Simulation summary

crystal  space group  theory  mean Au–neighbor distance (4 nearest neighbors) [Å]
orthorhombic AuPd$_3$Sr$_2$Ge$_4$  C222  r²SCAN  2.602